Computed values

Compound, Symmetry, Theory, Remark, Heat of formation [eV atom⁻¹]
Nb2ZrCN2, I4/mmm, RPBE, doubtful: it includes the strain energy of another functional's geometry, -0.90